r2SCAN gives 3C-SiC (F-43m) containing 3.0×10²¹ cm⁻³ of substitutional S_Si (6.25% of the Si sublattice) (periodic array of neutral dopants, at the undoped r2SCAN lattice, site symmetry 3m) (remark: not checked against measurements; another form is close in energy, and other methods may prefer it) a fractional lattice constant change divided by dopant number density of 0.64 Å3 and a calculated band gap change due to dopant-induced lattice strain alone of 0.004 eV.